First-principles data

At the r2SCAN level, Mo2CoB2 (space group Immm) shows an axial strain ε<sub>a</sub> (%) at a volume strain of 1% of 0.31, an axial strain ε<sub>b</sub> (%) at a volume strain of 1% of 0.34 and a linear strain along c (%) per 1% increase in volume of 0.35.
According to r2SCAN, BaIn<sub>4</sub> (space group I4/mmm) (remark: In frozen waves, with the same functional and other k-points, the mode nearest to the one at 1i cm⁻¹ lies at 10, so that frequency is doubtful) has an axial strain ε<sub>a</sub> (%) at a volume strain of 1% of 0.38 and a linear strain along c (%) per 1% increase in volume of 0.24.
According to r2SCAN, MnFe3Si8 (space group P4/mmm) has an axial strain ε<sub>a</sub> (%) at a volume strain of 1% of 0.38 and a linear strain along c (%) per 1% increase in volume of 0.23.
According to r2SCAN, CoRu<sub>3</sub> (space group P-6m2) has an axial strain ε<sub>a</sub> (%) at a volume strain of 1% of 0.33 and a linear strain along c (%) per 1% increase in volume of 0.34.
At the r2SCAN level, CaSi(PO<sub>4</sub>)<sub>2</sub> (space group C2/m) shows an axial strain ε<sub>a</sub> (%) at a volume strain of 1% of 0.39, an axial strain ε<sub>b</sub> (%) at a volume strain of 1% of 0.10 and a linear strain along c (%) per 1% increase in volume of 0.50.
According to r2SCAN, TiRu<sub>3</sub>O<sub>8</sub> (space group Immm) has an axial strain ε<sub>a</sub> (%) at a volume strain of 1% of 0.30, an axial strain ε<sub>b</sub> (%) at a volume strain of 1% of 0.37 and a linear strain along c (%) per 1% increase in volume of 0.33.
At the r2SCAN level, HoFe2B2 (space group I4/mmm) shows an axial strain ε<sub>a</sub> (%) at a volume strain of 1% of 0.13 and a linear strain along c (%) per 1% increase in volume of 0.73.
At the r2SCAN level, Co<sub>3</sub>Sn<sub>4</sub> (space group C2/m) (remark: In frozen waves, with the same functional and other k-points, the mode nearest to the one at 65 cm⁻¹ lies at 87, so that frequency is doubtful) shows an axial strain ε<sub>a</sub> (%) at a volume strain of 1% of 0.35, an axial strain ε<sub>b</sub> (%) at a volume strain of 1% of 0.25 and a linear strain along c (%) per 1% increase in volume of 0.35.
According to r2SCAN, PrIr₂Ge₂ (space group P4/nmm, #129) has an axial strain ε<sub>a</sub> (%) at a volume strain of 1% of 0.35 and a linear strain along c (%) per 1% increase in volume of 0.31.
At the r2SCAN+rVV10 level, In2SnS (space group I-42d) shows an axial strain ε<sub>a</sub> (%) at a volume strain of 1% of 0.36 and a linear strain along c (%) per 1% increase in volume of 0.29.
At the r2SCAN level, BaY<sub>2</sub>ZnO<sub>5</sub> (space group Pnma) shows an axial strain ε<sub>a</sub> (%) at a volume strain of 1% of 0.31, an axial strain ε<sub>b</sub> (%) at a volume strain of 1% of 0.29 and a linear strain along c (%) per 1% increase in volume of 0.40.
According to r2SCAN, Mn<sub>5</sub>Fe (space group Cmmm) has an axial strain ε<sub>a</sub> (%) at a volume strain of 1% of 0.44, an axial strain ε<sub>b</sub> (%) at a volume strain of 1% of 0.28 and a linear strain along c (%) per 1% increase in volume of 0.28.
According to r2SCAN, ZrCuGeAs (space group P4/nmm) has an axial strain ε<sub>a</sub> (%) at a volume strain of 1% of 0.29 and a linear strain along c (%) per 1% increase in volume of 0.42.
According to r2SCAN, rubidium disilicate (Rb<sub>2</sub>Si<sub>2</sub>O<sub>5</sub>) (space group C2/c) has an axial strain ε<sub>a</sub> (%) at a volume strain of 1% of 0.21, an axial strain ε<sub>b</sub> (%) at a volume strain of 1% of 0.44 and a linear strain along c (%) per 1% increase in volume of 0.35.
According to r2SCAN+rVV10, AgHg<sub>2</sub>BSe<sub>4</sub> (space group I-4) has an axial strain ε<sub>a</sub> (%) at a volume strain of 1% of 0.33 and a linear strain along c (%) per 1% increase in volume of 0.34.
According to r2SCAN, trigonal lanthanum trifluoride has an axial strain ε<sub>a</sub> (%) at a volume strain of 1% of 0.34 and a linear strain along c (%) per 1% increase in volume of 0.31.